Task: estimate the r²SCAN+SOC result for Bi2 La1 Li1 (P4/nmm, #129).
Answer: E_form -0.89 eV/atom